Within r2SCAN, rhombohedral Ag5 In1 Mg4 (R-3m) is found to have a heat of formation of -0.19 eV atom⁻¹.